First-principles data

When LaYSn (I4/mmm) is calculated with DFT (r2SCAN), the interband ε2 (0.5 eV) is 22, the interband ε2 (0.75 eV) is 18, the interband ε2 (1 eV) is 16, the interband ε2 (1.25 eV) is 19, the interband ε2 (1.5 eV) is 21 and the interband ε2 (2 eV) is 16. When AuNiLa2C (P4/mmm, tetragonal) is calculated with DFT (r2SCAN), the plasma frequency is 4.37 eV, the rms Fermi velocity is 4.44 ×10⁵ m/s, the resistivity times mean free path is 12.2 ×10⁻¹⁶ Ω m², the lowest plasma frequency is 3.89 eV, the highest plasma frequency is 5.20 eV and the resistivity times mean free path along best axis is 8.33 ×10⁻¹⁶ Ω m².